Simulation summary

Crystal & Space group & System & Theory & Ionization potential (IP) [eV] \\
\hline
AtBrMg & C2/m & atomically thin sheet, 1-layer slab & rVV10 & 5.8 \\
NbRbS$_{3}$ & Cmc2$_{1}$ & (110) face, 12.2 Å slab & AM05 & 4.3 \\
GeSi$_{5}$ & Pmn2$_{1}$ & (010) face, hydrogen-terminated film, 11.6 Å thick & PBEsol & 4.6 \\
SbSe$_{3}$Si & R$\bar{3}$ & atomically thin sheet, 2 monolayers & HSE06+D3 & 5.6 \\